Simulation summary

cubic Cl6CsKSn in F-43m
functional: r2SCAN meta-GGA
remark: doubtful: it includes the strain energy of another functional's geometry
mixing energy relative to Cs2SnCl6 and K2SnCl6 in the Fm-3m structure: 5.900 meV per atom